| Formula | System | Method | Remark | ⁶⁷Zn quadrupolar coupling constant C_Q [MHz] |
|---|---|---|---|---|
| low-density amorphous structure of InGaZnO₄ at 5.53 grams per cubic centimetre | Zn atom (bonded to 3 O at 1.82 to 2.06 Å), defect-free, quenched sample 2 | LAK on r2SCAN geometries | such values missed their lab check; a learned potential made the glass | -49.4 |